Simulation summary

| formula | case | theory | remark | result |
|---|---|---|---|---|
| polar Pca2₁ phase of ZrO2 with 3.12 cat.% Al and 3.12 cat.% Ta | zero stress, single Zr30AlTaO64 SQS cell, homogeneous polarization switching with polar and spacer layers interchanged | HSE06 on r2SCAN+rVV10 geometries | the band's highest image may be no saddle; another path to the same state is lower | calculated bandgap energy (at the transition state) 5.76 eV |
| polar orthorhombic (Pca21) Hf0.5Zr0.5O2 with Y on 6.25% of the cation sites, Sc on 6.25% of the cation sites and compensating vacancies on 3.12% of the O sites | stress-free, one quasi-random Hf14Zr14Y2Sc2O62 cell, uniform polarization reversal with the polar and spacer layers swapping roles | HSE06 on r2SCAN+rVV10 geometries | the polar phase is strongly distorted | calculated bandgap energy (at the transition state) 5.25 eV |
| P42/nmc ZrO2 containing 6.25 cation% Al, 3.12 cation% Ce and compensating vacancies on 1.56% of O sites | zero pressure, one Zr29Al2CeO63 SQS | HSE06 on r2SCAN+rVV10 geometries | not checked against measurements | calculated bandgap energy (counting any defect levels) 3.99 eV |
| Sb-substituted GaN in the zinc blende structure, with a Sb cation site fraction of 25% | zero pressure, one Ga36Sb12N48 SQS | r2SCAN | the same calculation in HSE06 missed its lab check | calculated bandgap energy (counting any defect levels) 0.75 eV |
| Hf0.5Zr0.5O2, tetragonal, S.G. P42/nmc | epitaxial constraint: polar phase (101), biaxial strain -1%, orientation of lowest energy for this phase, 1 SQS, Hf16Zr16O64 | HSE06 on r2SCAN+rVV10 geometries | not checked against measurements | calculated bandgap energy 5.97 eV |
| wurtzite AlN with 8.33% B on the cation sublattice | (0001) film, -1% biaxial strain, Al44B4N48 SQS cell, homogeneous polarization switching via the h-BN-like structure | HSE06 on r2SCAN+rVV10 geometries | - | calculated bandgap energy (at the transition state) 5.03 eV |
| Hf0.5Zr0.5O2 in the monoclinic P21/c structure, Si content 3.12% of cation sites, uncompensated oxygen-vacancy content 1.56% of oxygen sites | zero pressure, one Zr16Hf15SiO63 SQS | HSE06 on r2SCAN+rVV10 geometries | not checked against measurements | calculated bandgap energy (counting any defect levels) 1.71 eV |
| 180° ferroelectric domain wall parallel to (100) in the polar orthorhombic (Pca2_1) phase of ZrO2 | with the tetragonal pattern reversed and the polar layers in register, strained across the polar axis by 0% along a and +3% along b | r2SCAN+rVV10 | not checked against measurements | calculated bandgap energy (of a single domain, on the supercell's k-mesh) 4.31 eV; calculated bandgap energy (with the walls, on the supercell's k-mesh) 4.35 eV; valence band maximum relative to that of a single domain -0.03 eV; ΔE_CBM (vs. single domain) 0.01 eV |
| polar orthorhombic Hf0.5Zr0.5O2 (space group 29) with cation-site Sc at 6.25% and compensating O vacancies on 1.56% of the O sublattice | epitaxial constraint: polar phase (001), biaxial strain 0%, orientation of lowest energy for this phase, 1 SQS, Hf15Zr15Sc2O63 | HSE06 on r2SCAN+rVV10 geometries | not checked against measurements | calculated bandgap energy (counting any defect levels) 5.03 eV |
| the 180° domain wall on (31-40) in wurtzite CdS | an IDB* with a kink every 3½ cells, whose step moves those kinks, at -3% biaxial strain across the polar axis | r2SCAN+rVV10 | not checked against measurements; small changes of the gap are unreliable | calculated bandgap energy (of a single domain, on the supercell's k-mesh) 1.51 eV; calculated bandgap energy (with the walls, on the supercell's k-mesh) 1.55 eV; valence band maximum relative to that of a single domain 0.02 eV; ΔE_CBM (vs. single domain) 0.06 eV |
| polar o-ZrO2 co-doped with cation-site Ta (3.12%) and anion-site N (1.56%) | fully relaxed, one Zr31TaO63N SQS, uniform switching through the tetragonal P4_2/nmc structure | HSE06 on r2SCAN+rVV10 geometries | - | calculated bandgap energy (at the transition state) 5.19 eV |
| Mg-doped zincblende Al0.75Sc0.25N (6.25% cation substitution) with charge-compensating vacancies on 2.08% of the N sites | zero pressure, one Al33Sc12Mg3N47 SQS | HSE06 on r2SCAN+rVV10 geometries | this method missed its lab check | calculated bandgap energy (counting any defect levels) 1.45 eV |
| perovskite modification of CaTiO3 | (001) film at +3% biaxial strain, space group Pmn21 | DD-PBE0 on r2SCAN+rVV10 geometries | not checked against measurements | calculated bandgap energy 4.42 eV |
| Ge-doped polar orthorhombic ZrO2 (Pca2₁) with Ge on 6.25% of cation sites | film orientation (111), +1% biaxial strain, single quasi-random Zr30Ge2O64 supercell, lowest unconstrained path located for switching 32 formula units | HSE06 on r2SCAN+rVV10 geometries | - | calculated bandgap energy (at the transition state) 5.67 eV |
| P21/c-phase ZrO2 with 12.5% of cation sites Gd, 6.25% of cation sites Ge and 3.12% of O sites vacant to compensate charge | zero pressure, one Zr26Gd4Ge2O62 SQS | r2SCAN | not checked against measurements; 4f levels left out | calculated bandgap energy (counting any defect levels) 3.95 eV |
| wurtzite Al0.75Sc0.25N with 8.33% B on the cation sublattice | (0001) film, +3% biaxial strain, one Al32Sc12B4N48 SQS | HSE06 on r2SCAN+rVV10 geometries | this method missed its lab check | calculated bandgap energy (counting any defect levels) 3.10 eV |
| Ga-doped layered hexagonal Al0.67Sc0.33N (8.33% of cation sites, layers held flat) | epitaxial constraint: wurtzite-phase (0001), biaxial strain -3%, single quasirandom configuration, Al28Sc16Ga4N48 | HSE06 on r2SCAN+rVV10 geometries | this method missed its lab check | calculated bandgap energy (counting any defect levels) 2.88 eV |
| Mg-doped layered hexagonal ZnO (50% of cation sites, layers held flat) | epitaxial constraint: wurtzite-phase (0001), biaxial strain +2%, single quasirandom configuration, Zn24Mg24O48 | HSE06 on r2SCAN+rVV10 geometries | this method missed its lab check | calculated bandgap energy (counting any defect levels) 3.87 eV |
| zirconium-doped wurtzite AlN (12.5% of the cation sites) with 4.17% compensating cation vacancies | zero pressure, one Al40Zr6N48 SQS | HSE06 | this method missed its lab check | calculated bandgap energy (counting any defect levels) 3.70 eV |
| polar Pca2₁ phase of Hf0.5Zr0.5O2 with 12.5 cat.% Y and 12.5 cat.% Ta | zero pressure, one Hf12Zr12Y4Ta4O64 SQS | HSE06 | not checked against measurements | calculated bandgap energy (counting any defect levels) 5.26 eV |
| polar orthorhombic Hf0.25Zr0.75O2 (space group 29) with cation-site Ca at 3.12% and compensating O vacancies on 1.56% of the O sublattice | zero pressure, one Zr24Hf7CaO63 SQS | PBEsol | not checked against measurements | calculated bandgap energy (counting any defect levels) 3.51 eV |
| tetragonal (P42/nmc) HfO2 with Y on 12.5% of the cation sites and F on 6.25% of the anion sites | stress-free, one quasi-random Hf28Y4O60F4 cell | HSE06 | not checked against measurements; the tetragonal cell is distorted, and is tetragonal only on average | calculated bandgap energy (counting any defect levels) 6.02 eV |
| RP-type layered perovskite Sr3Ti2O7 | (001) film at -2% biaxial strain, space group Ccce | DD-PBE0 on r2SCAN+rVV10 geometries | not checked against measurements | calculated bandgap energy 3.78 eV |
| polar orthorhombic (Pca21) HfO2 with Si on 6.25% of the cation sites, with the dopants filling adjacent cation planes in turn, normal to the polar phase's b axis | stress-free, Hf30Si2O64 cell | LDA | not checked against measurements | calculated bandgap energy (counting any defect levels) 4.33 eV |
| the 180° domain wall on (11-20) in wurtzite CuBr | the armchair inversion boundary, at -3% biaxial strain across the polar axis | r2SCAN+rVV10 | not checked against measurements; small changes of the gap are unreliable | calculated bandgap energy (of a single domain, on the supercell's k-mesh) 0.95 eV; calculated bandgap energy (with the walls, on the supercell's k-mesh) 0.97 eV; valence band maximum relative to that of a single domain -0.05 eV; ΔE_CBM (vs. single domain) -0.04 eV |
| polar orthorhombic HfO2 (space group 29) with cation-site Ca at 3.12% and compensating O vacancies on 1.56% of the O sublattice | (111) film, -2% biaxial strain, one Hf31CaO63 SQS | r2SCAN+rVV10 | not checked against measurements | calculated bandgap energy (counting any defect levels) 4.09 eV |
| polar orthorhombic ZrO2 (space group 29) with cation-site La at 6.25% and compensating O vacancies on 1.56% of the O sublattice | (001) film, +1% biaxial strain, one Zr30La2O63 SQS | LDA | not checked against measurements | calculated bandgap energy (counting any defect levels) 3.34 eV |
| P42/nmc tetragonal Hf0.5Zr0.5O2, Y on 6.25% of cation sites, compensating O vacancies on 1.56% of O sites | epitaxial constraint: polar phase (001), biaxial strain +1%, orientation of lowest energy for this phase, 1 SQS, Hf15Zr15Y2O63 | LDA | not checked against measurements; the tetragonal cell is distorted, and is tetragonal only on average | calculated bandgap energy (counting any defect levels) 4.06 eV |
| Ga-doped layered hexagonal AlN (50% of cation sites, layers held flat) | zero pressure, one Al24Ga24N48 SQS | HSE06 on r2SCAN+rVV10 geometries | this method missed its lab check | calculated bandgap energy (counting any defect levels) 3.60 eV |
| HfO2 with the monoclinic P21/c structure and 3.12% cationic substitution by Ti | zero pressure, one Hf31TiO64 SQS | HSE06 on r2SCAN+rVV10 geometries | not checked against measurements | calculated bandgap energy (counting any defect levels) 4.64 eV |
| P42/nmc Hf0.5Zr0.5O2 containing 3.12 cation% Al, 3.12 cation% Y and compensating vacancies on 1.56% of O sites | zero pressure, one Hf15Zr15AlYO63 SQS | HSE06 | not checked against measurements; the tetragonal cell is distorted, and is tetragonal only on average | calculated bandgap energy (counting any defect levels) 5.80 eV |
| 180° ferroelectric domain wall parallel to (100) in the polar orthorhombic (Pca2_1) phase of Hf0.75Zr0.25O2 | with the tetragonal pattern kept and the polar layers shifted by half a cell, cations ordered with one Zr in each 12-atom cell | r2SCAN+rVV10 | not checked against measurements | calculated bandgap energy (of a single domain, on the supercell's k-mesh) 4.70 eV; calculated bandgap energy (with the walls, on the supercell's k-mesh) 4.66 eV; valence band maximum relative to that of a single domain 0.01 eV; ΔE_CBM (vs. single domain) -0.04 eV |